DFT results

1. adsorbate-free (010) face of NiSi (Miller indices referred to the Pnma cell with b shortest), reaction RuO4 → RuO3* + O*, cell footprint 1.13 nm²: rev-vdW-DF2//r2SCAN+rVV10 (remark: r2SCAN+rVV10 missed its lab check on barriers; a higher saddle may lie on the way; a structure isn't fully relaxed; other bonds change too; the slab has a lower form) apparent barrier (transition state vs. separated reactants) -6.78 eV, largest barrier from a minimum on the path itself 0.02 eV
2. amorphous oxide with a metal composition of In:Ga:Zn = 3:2:1, O atom (bonded to 1 In and 2 Ga; 2.63 Å from the defect) at interstitial H (charge -1; as H on metal; nearest metals Ga at 1.6 Å, In at 2.5 Å, In at 2.7 Å, Ga at 3.2 Å and Ga at 3.3 Å): r²SCAN (remark: not checked against measurements; a learned potential made the glass; usually not the lowest form at this charge; includes a lasting rearrangement of the glass; without the cell's charged background, about 0.2 eV higher per unit of positive charge; with the core hole its sign may differ) initial-state O 1s core-level binding energy shift relative to the O average in the defect-free film -0.17 eV, defect-induced initial-state shift in the O 1s binding energy of the same atom -0.03 eV
3. methylated amorphous SiO₂ as a model for SiOCH, with 2.8 Si–CH₃ nm⁻² and 1.4 OH nm⁻², reaction hexyne → C6H10(CH3)* (in which the surface's Si-C bond parts, with what it took from the surface in brackets; hexyne = 3-hexyne), cell footprint 1.45 nm²: rev-vdW-DF2//r2SCAN+rVV10 (remark: not checked against measurements; one patch of a glass that a learned potential made; the slab may have a lower form) reaction energy from the separated reactants to the adsorbed products -0.39 eV
4. a single Co adatom at a B step (with a triangular microfacet) of Co(0001): transition-state theory on RPBE (remark: the same calculation in r2SCAN+rVV10 missed its lab check on barriers) ledge-diffusion hop rate per path along the step bottom at 25 °C 5.6e+06 s⁻¹, ledge-diffusion hop rate per path along the step bottom at 100 °C 7.5e+07 s⁻¹, ledge-diffusion hop rate per path along the step bottom at 250 °C 1.4e+09 s⁻¹, ledge-diffusion hop rate per path along the step bottom at 400 °C 7.4e+09 s⁻¹